[HISS] ordered Ge2.5Si1.5C(0 1 0) surface (space group Imm2, orthorhombic), 3.6 Å film (remark: doubtful): density of electronic states g(E) within roughly 0.2 eV on either side of the Fermi level = 0.201 states/eV per atom
[HSE] VScSb, (001) film, about 13 Å thick (on the ordered crystal's own axes): density of electronic states g(E) within roughly 0.2 eV on either side of the Fermi level = 0.436 states/eV per atom
[WC] AlGa2La4(10-11) surface (space group R-3m, rhombohedral), 13.3 Å film: density of electronic states g(E) within roughly 0.2 eV on either side of the Fermi level = 0.916 states/eV per atom
[HSE] Rh3Ru(1 0 0) surface (space group I4/mmm, tetragonal), 7.5 Å film: density of electronic states g(E) within roughly 0.2 eV on either side of the Fermi level = 1.172 states/eV per atom
[GGA-PBEsol] GaMg2 (space group R32, rhombohedral): density of electronic states g(E) within roughly 0.2 eV on either side of the Fermi level = 0.361 states/eV per atom
[optB86b-vdW] SnVS4 (space group Pmn21, orthorhombic), sheet, 2 layers (remark: doubtful: the cells may differ in a second way, such as a distortion that only some of them made, so their differences needn't come from the stated change): density of electronic states g(E) within roughly 0.2 eV on either side of the Fermi level = 0.409 states/eV per atom
[r2SCAN+D3(BJ)] theta-CuGa2 (space group P4/mmm), (001) surface, 17.3 Å film: density of electronic states g(E) within roughly 0.2 eV on either side of the Fermi level = 0.363 states/eV per atom
[optB86b-vdW] Sc3SeS2 (space group Immm, orthorhombic): density of electronic states g(E) within roughly 0.2 eV on either side of the Fermi level = 0.562 states/eV per atom
[HSE] InAuHf(0 0 1) surface (space group Cmcm, orthorhombic), 5.1 Å film: density of electronic states g(E) within roughly 0.2 eV on either side of the Fermi level = 0.567 states/eV per atom
[HSE] AuPd2RhMg4(11-20) surface (space group R-3m, rhombohedral), 4.5 Å film (remark: doubtful): density of electronic states g(E) within roughly 0.2 eV on either side of the Fermi level = 0.134 states/eV per atom
[r²SCAN] SnIn2PdPt2Y3(0 1 0) surface (space group Amm2, orthorhombic), 13.3 Å film (remark: doubtful): density of electronic states g(E) within roughly 0.2 eV on either side of the Fermi level = 0.577 states/eV per atom
[HSEsol] Co2RhNb2(1 0 0) surface (space group P4/mbm, tetragonal), 10.1 Å film: density of electronic states g(E) within roughly 0.2 eV on either side of the Fermi level = 0.581 states/eV per atom
[HSE06+D3(BJ)] W4TaS8Se2 (space group Cm, monoclinic), sheet, 1 layer: density of electronic states g(E) within roughly 0.2 eV on either side of the Fermi level = 0.162 states/eV per atom
[r2SCAN+rVV10] NiCoZr2(0 1 0) surface (space group P21/m, monoclinic), 8.0 Å film: density of electronic states g(E) within roughly 0.2 eV on either side of the Fermi level = 0.810 states/eV per atom
[r2SCAN+SOC] AlZnZr2(1 0 0) surface (space group I4/mmm, tetragonal), 6.4 Å film: density of electronic states g(E) within roughly 0.2 eV on either side of the Fermi level = 0.954 states/eV per atom
[GGA-PBEsol] SnSc3(1 1 1) surface (space group Pm-3m, cubic), 5.1 Å film: density of electronic states g(E) within roughly 0.2 eV on either side of the Fermi level = 1.569 states/eV per atom